Simulation summary

a collision-limit estimate on PBE0-D3(BJ) run on the gas-phase reaction [V(NH2)4]2 → 2 V(NH2)4 (remark: not checked against measurements; a ground state's spin is unsure) finished: log10 of an upper bound on the high-pressure rate constant in s⁻¹ at 200 °C = 12.0
a collision-limit estimate on ωB97M-V//PBE0-D3(BJ) run on gas-phase reaction MoO2Cl2(NH3) → MoO2Cl2 + NH3 (remark: not checked against measurements) finished: log10 of an upper bound on the high-pressure rate constant in s⁻¹ at 200 °C = 10.1, log10 of an upper bound on the high-pressure rate constant in s⁻¹ at 300 °C = 11.4, log10 of an upper bound on the high-pressure rate constant in s⁻¹ at 400 °C = 12.2
a collision-limit estimate on ωB97M(2)//PBE0-D3(BJ) run on the gas-phase reaction TaCl5(PH3) → TaCl5 + PH3 (remark: not checked against measurements) finished: log10 of an upper bound on the high-pressure rate constant in s⁻¹ at 200 °C = 10.4, log10 of an upper bound on the high-pressure rate constant in s⁻¹ at 300 °C = 11.6, log10 of an upper bound on the high-pressure rate constant in s⁻¹ at 400 °C = 12.5
a collision-limit estimate on r²SCAN-D4//PBE0-D3(BJ) run on the gas-phase reaction WF2Cl4 → WFCl4 + F (remark: not checked against measurements) finished: log10 of an upper bound on the high-pressure rate constant in s⁻¹ at 200 °C = -27.6, log10 of an upper bound on the high-pressure rate constant in s⁻¹ at 300 °C = -19.6, log10 of an upper bound on the high-pressure rate constant in s⁻¹ at 400 °C = -14.1
a collision-limit estimate on r²SCAN-D4//PBE0-D3(BJ) run on gas-phase reaction AuBr → Au + Br (remark: not checked against measurements) finished: log10 of an upper bound on the high-pressure rate constant in s⁻¹ at 200 °C = -14.9, log10 of an upper bound on the high-pressure rate constant in s⁻¹ at 300 °C = -9.8, log10 of an upper bound on the high-pressure rate constant in s⁻¹ at 400 °C = -6.2
a collision-limit estimate on PBE0-D3(BJ) run on gas-phase reaction MoBr4 → MoBr3 + Br (remark: not checked against measurements) finished: log10 of an upper bound on the high-pressure rate constant in s⁻¹ at 200 °C = -13.5, log10 of an upper bound on the high-pressure rate constant in s⁻¹ at 300 °C = -8.1, log10 of an upper bound on the high-pressure rate constant in s⁻¹ at 400 °C = -4.3
a collision-limit estimate on CCSD(T)//PBE0-D3(BJ) run on gas-phase reaction PH2(NHtBu) → PH2 + NHtBu (remark: not checked against measurements) finished: log10 of an upper bound on the high-pressure rate constant in s⁻¹ at 200 °C = -13.8, log10 of an upper bound on the high-pressure rate constant in s⁻¹ at 300 °C = -8.1, log10 of an upper bound on the high-pressure rate constant in s⁻¹ at 400 °C = -4.1
a collision-limit estimate on PBE0-D3(BJ) run on gas-phase reaction Zn(MeCp)2 → Zn(MeCp) + MeCp (remark: not checked against measurements) finished: log10 of an upper bound on the high-pressure rate constant in s⁻¹ at 200 °C = -6.1, log10 of an upper bound on the high-pressure rate constant in s⁻¹ at 300 °C = -1.5, log10 of an upper bound on the high-pressure rate constant in s⁻¹ at 400 °C = 1.7
a collision-limit estimate on ωB97M-V//PBE0-D3(BJ) run on the gas-phase reaction SiH3(OPh) → SiH3 + OPh (remark: not checked against measurements) finished: log10 of an upper bound on the high-pressure rate constant in s⁻¹ at 200 °C = -24.4, log10 of an upper bound on the high-pressure rate constant in s⁻¹ at 300 °C = -16.9, log10 of an upper bound on the high-pressure rate constant in s⁻¹ at 400 °C = -11.6
a collision-limit estimate on ωB97M-V//PBE0-D3(BJ) run on gas-phase reaction BMe2Et → BMe2 + Et (remark: not checked against measurements) finished: log10 of an upper bound on the high-pressure rate constant in s⁻¹ at 200 °C = -26.7, log10 of an upper bound on the high-pressure rate constant in s⁻¹ at 300 °C = -18.5, log10 of an upper bound on the high-pressure rate constant in s⁻¹ at 400 °C = -12.8
a collision-limit estimate on ωB97M(2)//PBE0-D3(BJ) run on gas-phase reaction [CuBr]2 → 2 CuBr (remark: not checked against measurements) finished: log10 of an upper bound on the high-pressure rate constant in s⁻¹ at 200 °C = -9.0, log10 of an upper bound on the high-pressure rate constant in s⁻¹ at 300 °C = -4.5, log10 of an upper bound on the high-pressure rate constant in s⁻¹ at 400 °C = -1.4
a collision-limit estimate on ωB97M-V//PBE0-D3(BJ) run on gas-phase reaction SOCl2 → SCl2 + O (remark: not checked against measurements) finished: log10 of an upper bound on the high-pressure rate constant in s⁻¹ at 200 °C = -29.4, log10 of an upper bound on the high-pressure rate constant in s⁻¹ at 300 °C = -21.3, log10 of an upper bound on the high-pressure rate constant in s⁻¹ at 400 °C = -15.6